Simulation summary

Calculations on carbon-site nitrogen (NC) in MgB2C2 [Cmce, No. 64] (8e site (0.25, 0.43, 0.25)) with hybrid DFT (HSE06) yield a charge-state transition level (1+/0) under the CBM of 0.05 eV.
Calculations on ZrGeSb(101) [P4/nmm, No. 129] (Sb termination above Ge) with DFT (r2SCAN) yield a specific surface energy of 1.2 J/m2.